Calculated properties

Q: What does ωB97M-V//ωB97X-D3(BJ) give for the gas-phase dissociative electron attachment e⁻ + RhCp(C2H4) → RhCp⁻ + C2H4 (remark: not checked against measurements)?
A: The thermochemical threshold energy at 0 K is 1.15 eV.

Q: What does RPBE ΔSCF on r²SCAN+rVV10 geometries give for a surface Ti atom (bonded to H and 8 Si; level with the adsorbate-free surface's top heavy atom) beside reacted GeH4 (split into GeH3 (on Si and Ti) and H (on Si and Ti)) on clean C54-TiSi2(001) (θ = 0.64 nm⁻²) (remark: its lab check passed, but had no case like this; the thin slab distorts; the surface is metastable, as it has a lower form; other products may be lower)?
A: The core-level Ti 2p3/2 binding-energy shift (relative to the substrate's own line) is 0.50 eV.

Q: What does DD-r²SCAN give for a pair made of B replacing C and a F interstitial in 4H-silicon carbide (global-minimum configuration found for each charge state) (remark: not checked against measurements)?
A: The lowest principal value of the elastic dipole (positive if it expands the crystal) (charge +2, Fermi level at the valence band top) is 5.2 eV, the middle principal value of the elastic dipole (positive if it expands the crystal) (charge +2, Fermi level at the valence band top) is 22.8 eV and the highest principal value of the elastic dipole (positive if it expands the crystal) (charge +2, Fermi level at the valence band top) is 30.2 eV.

Task: estimate the r²SCAN+rVV10//rev-vdW-DF2 result for Al(CH3)2* + MoF5* → Al(CH3)2F* + MoF4* on Mo(110) (remark: this method puts whole depositions too far uphill; a pose with a barely broken bond is lower).
Answer: reaction energy (each species adsorbed separately) -0.98 eV

Q: What does harmonic transition-state theory on r²SCAN+rVV10//rev-vdW-DF2 give for the reaction Ru(PhEt)(chd)* → Ru(cyclo[CH2CHCHCHCHCH])(PhEt)* + H* on Ru(0001) precovered with 5.0 H per nm² (1.59 nm² cell, PhEt: ethylbenzene, chd: 1,3-cyclohexadiene) (remark: the same calculation in rev-vdW-DF2 missed its lab check on clean surfaces' barriers; the search may have missed a lower arrangement of the layer; may be too fast, as any rise to the separated fragments isn't counted)?
A: The log10 of the forward rate constant in s⁻¹ (200 °C) is 0.2, the log10 of the forward rate constant in s⁻¹ (300 °C) is 2.4 and the log10 of the forward rate constant in s⁻¹ (400 °C) is 4.0.

Task: estimate the r²SCAN+rVV10 result for the reaction Ta-O + H2 → Ta-H + H-O of one molecule with one Ta-O bond in amorphous Ta2O5 (at one 1.98 Å bond picked for a low transition state and for a low product, with the attacked Ta bonded to 5 O, and the leaving O to 2 Ta at an angle of 105° to the bond, with the molecule beside it, before it reacts) (remark: a learned potential made the glass).
Answer: distance from the attacked Ta to the leaving O 1.98 Å, distance from the attacked Ta to the molecule's attacking H 3.85 Å, distance from the molecule's attacking H to the transferred H 0.75 Å and distance from the leaving O to the transferred H 2.35 Å

Task: estimate the optB88-vdW//PBE0-D3(BJ) result for the gas-phase reaction Pt(CH3)2(cod) → Pt(CH3)2 + cod (cod: 1,5-cyclooctadiene) (remark: not checked against measurements).
Answer: reaction enthalpy at 298 K 211.9 kJ/mol

Task: estimate the rev-vdW-DF2 result for the band of the bend of OH bonded to three Zn (the higher in wavenumber of 2 such; 2 modes per cell) at the reacting site before the step O-H* + SiMe3(NMe2) → O-SiMe3* + HNMe2 on hydroxylated (0001) surface of wurtzite ZnO with 5.6 bridging OH groups per nm² (lateral cell size 1.1 nm²) (remark: not checked against measurements; the slab has an unscreened polarization field).
Answer: infrared intensity (per cell, field normal to the surface) 1.6 km/mol

Task: estimate the r²SCAN+rVV10 result for the reaction Si-O + H2S → Si-SH + H-O of one molecule with one Si-O bond in amorphous SiO2 (lowest found in a search over such bonds) (remark: this method missed its lab check on reaction energies; a learned potential made the glass).
Answer: reaction energy (from the free gas and the empty glass, negative if favourable) -0.04 eV

Q: What does ωB97M-V//ωB97X-D3(BJ) give for gaseous AlMe2(AsH3) (name: (arsine)dimethylaluminium) (remark: not checked against measurements)?
A: The vertical ionization energy is 5.95 eV, the adiabatic ionization energy is 5.13 eV, the vertical electron affinity is 0.35 eV, the adiabatic electron affinity is 0.80 eV and the anion vertical detachment energy is 1.03 eV.

Task: estimate the LAK result for half-Heusler MgNiBi (F-43m) (remark: not checked against measurements).
Answer: ballistic conductance per area (across the (001) plane) 0.667 ×10¹⁵ S/m², ballistic conductance per area (across the (110) plane) 0.655 ×10¹⁵ S/m², ballistic conductance per area (across the (111) plane) 0.684 ×10¹⁵ S/m² and ballistic conductance per area (mean over all planes) 0.669 ×10¹⁵ S/m²

Q: What does hybrid DFT (HSE06) give for a pair made of C replacing Al and an Al vacancy in alpha-aluminum oxide (charge +3, spin 5/2, about C1 symmetry, nucleus: O with 3 Al at 1.89 to 2.00 Å, with the most spin, mean of 3 alike)?
A: The net p spin on the atom (in its PAW sphere) is 0.650 electrons.